First-principles data

According to DFT (PBEsol), a single zirconium atom on the (110) face of rhodium (remark: the same calculation in r2SCAN+rVV10 missed its lab check on barriers; the adatom is metastable, as it's lower once it enters or rearranges the surface) has an adatom migration barrier for hopping in the most favorable direction of 0.224 eV, a hopping diffusion barrier along the second easiest direction of 1.568 eV and an exchange-mechanism migration barrier of the adatom at the surface of 0.455 eV.
At the RPBE level, a single W adatom on Ta(110) with Ni in a quarter of its top layer (remark: not checked against measurements; the adatom is metastable, as it's lower once it enters or rearranges the surface; it may sink or react before it hops; the added element's arrangement is assumed) shows an adatom migration barrier for hopping in the most favorable direction of 1.627 eV and an exchange-mechanism migration barrier of the adatom at the surface of 0.172 eV.